4H-carborundum, Cl atom occupying a C lattice site, C(h) site, total magnetization 0 μ_B (q = +3) and 1 μ_B (q = +2), metastable structure at q = +3; HISS (remark: other motions may carry the capture; the carrier moves to other atoms on the way, and a lower barrier may exist; such barriers missed their lab check, and real ones can be far lower); Marcus barrier for conduction-band electron capture by the +3 charge state: 0.38 eV
non-crystalline Si3N4 with 4.3 surface NH2 and 4.3 surface NH per square nanometer, reaction [C5HF6O2]* + HfCp(NMe2)3 → NMe2* + [C5HF6O2]Hf(C5H5)(NMe2)2 (HfCp(NMe2)3 = (cyclopentadienyl)tris(dimethylamido)hafnium) at a full inhibitor layer of hexafluoroacetylacetone (enol) (bound by Hhfac + NH2* → C5HO2F6* + NH3; 1.7 per nm²), less one molecule per cell,, 1.16 nm² supercell; r²SCAN+rVV10 (remark: not checked against measurements; its edge-sharing tetrahedra may be unusually reactive; one patch of a glass that a learned potential made; other bonds change too; the slab has a lower form); ΔE_rxn (separated reactants → adsorbed products): -1.66 eV; reaction energy from the separated reactants to the separated products: -0.70 eV
adlayer of Cp on Si-terminated tetragonal WSi2(112), surface cell area 1.24 nm²; r²SCAN+rVV10//rev-vdW-DF2 (remark: not checked against measurements; the surface itself rearranges; a forced packing, past saturation); E_form per adsorbate (mean, 5.6 nm⁻², reference states CH4(g), H2(g)): 6.53 eV; E_form per adsorbate (mean, 6.4 nm⁻², reference states CH4(g), H2(g)): 7.06 eV
cobalt disilicide in Fm-3m, C1 (fluorite) structure, fully relaxed tensile deformation in the [100] direction; DFT-r2SCAN (remark: run without spin, though a magnetic state lies lower at the highest stress); ε_trans (⊥ load, ⊥ [010]) at ε_axial = +1%: -0.4 %; ε_trans (⊥ load, ⊥ [010]) at ε_axial = +2.5%: -0.9 %; ε_trans (⊥ load, ⊥ [010]) at ε_axial = +5%: -1.8 %; ε_trans (⊥ load, ⊥ [010]) at ε_axial = +7.5%: -2.7 %; ε_trans (⊥ load, ⊥ [010]) at ε_axial = +10%: -3.4 %; ε_trans (⊥ load, ⊥ [010]) at ε_axial = +12.5%: -4.2 %
one Na atom on free-standing monolayer 1H-NbS2 with one S vacancy in the upper face, where it lands from below; rev-vdW-DF2 (remark: the same calculation in r2SCAN+rVV10 missed its lab check); z − z_mid, with z_mid the mid-plane of the sheet: -3.38 Å
rutile TiO2 codoped with 1 In_Ti and 1 P_Ti per 8 f.u., T = 0 K, single domain, strain fixed at the zero-stress geometry, most favorable configuration found, SG Cm, ideal rutile cell axes, a ≤ b; DFT (LDA) (remark: the same calculation in r2SCAN+rVV10 missed its lab check; the cell is polar, so this may be a frozen ferroelectric's response; undoped rutile TiO2 comes out much too soft); lowest eigenvalue of ε(0): 63.1; second-largest principal static dielectric constant: 79.5; largest principal static dielectric constant: 130
the gas-phase silylation WCl5 + SiH4 → W(SiH3)Cl4 + HCl; transition-state theory with Eckart tunneling on r²SCAN-D4//ωB97X-D3(BJ) (remark: not checked against measurements; strong spin-orbit coupling is left out); log10 of the high-pressure-limit rate constant (cm³ molecule⁻¹ s⁻¹) at 100 °C: -27.8; log10 of the high-pressure-limit rate constant (cm³ molecule⁻¹ s⁻¹) at 200 °C: -24.6; log10 of the high-pressure-limit rate constant (cm³ molecule⁻¹ s⁻¹) at 300 °C: -22.5; log10 of the high-pressure-limit rate constant (cm³ molecule⁻¹ s⁻¹) at 400 °C: -21.0
clean TiN(100), reaction butanal → C4H7O* + H* (by C-H scission, on the surface's metal atoms), 1.16 nm² supercell; r²SCAN+rVV10; QTAIM charge of the reacting C atom at the transition state: 0.00 e; QTAIM charge of the reacting H atom at the transition state: -0.34 e
bare W(110), (cyclopentadienyl)tris(dimethylamido)hafnium adsorbed on a full inhibitor layer of C6H6 (bound by C6H6 → C6H5* + ½ H2; 2.7 per nm²), less one molecule per cell,, 1.48 nm² cell; r²SCAN+rVV10 (remark: not checked against measurements); molecular adsorption energy, E(surface + molecule) − E(surface) − E(molecule): -2.20 eV
bare Al0.5Ga0.5N(10-10), reaction NH3(g) → NH2* + H* (dissociative adsorption; NH2 goes to the Ga atom and H to the N atom) at two bonded surface atoms (bare Ga and bare N), 1.27 nm² surface cell; RPBE//r²SCAN+rVV10 (remark: r2SCAN+rVV10 missed its lab check on barriers; one random arrangement of the alloy; the adsorbed state is at another site); activation barrier from the adsorbed state: 1.13 eV
amorphous In-Ga-Zn oxide (In:Ga:Zn = 1:1:2), O atom (bonded to 2 In, 1 Ga and 1 Zn; to 1 In, 1 Ga and 1 Zn without the defect; 3.69 Å from the defect) at an O vacancy (charge +2; the missing O was bonded to 1 In, 1 Ga and 2 Zn; nearest metals Zn at 2.4 Å, Zn at 2.4 Å, Ga at 2.6 Å, Zn at 3.3 Å and Ga at 3.4 Å); LAK on r²SCAN geometries (remark: such values missed their lab check; a learned potential made the glass; includes a lasting rearrangement of the glass); ¹⁷O quadrupolar coupling constant C_Q: -1.95 MHz
otherwise hydrogen-terminated Si(110) surface, reaction Si2H5* + H* → SiH2* + SiH4(g) (elimination from an adsorbed fragment; the group's SiH3 leaves with the other site's H, and its Si atom bonds to that site) at two bonded surface atoms (Si-Si2H5 and Si-H), 1.25 nm² supercell; HSE06-D3(BJ)//r²SCAN+rVV10 (remark: not checked against measurements); reaction energy to the separated products: 1.81 eV; reaction energy (to the adsorbed products, before desorption): 1.58 eV; desorption energy of the gas-phase product: 0.23 eV
pseudomorphic W on monolayer MoS2; DFT-PBEsol (remark: the same calculation in r2SCAN+rVV10 missed its lab check on wetting); wetting energy per atom for monolayer 1 (relative to unstrained bulk metal, negative if wetting is favorable): 3.05 eV; per-atom energy of added monolayer 2 with the unstrained bulk metal as zero: 0.05 eV; per-atom energy of added monolayer 3 with the unstrained bulk metal as zero: 0.65 eV; formation energy of the first monolayer per unit area, from the bulk metal and the bare substrate: 5.72 J m⁻²; mean adatom binding energy in the first ML, gas-phase atom reference (positive = bound): 6.09 eV
SiI3OCH(CH2N(CH3)2)(CH3) adsorbed on Ni/Si-terminated NiSi(111); rev-vdW-DF2; longest intra-adsorbate Si-I bond length: 2.54 Å
InGaZnO4 (R3m) with Sn on 11.1% of the In sites (1.4×10²¹ cm⁻³), crystal with Ga and Zn in separate layers, periodic array of neutral dopants, at the undoped r2SCAN lattice, no spin-orbit coupling; DFT-r2SCAN (remark: not checked against measurements); E_F relative to the CB edge: 1.334 eV
cuprite (red copper oxide), Si atom occupying a Cu lattice site; r²SCAN with HSE06 band edges + a hydrogenic model with r²SCAN's band mass (remark: spin-orbit coupling matters here, and is left out); E(+/0) - E_VBM: 1.88 eV; donor ionization energy (+/0): 0.15 eV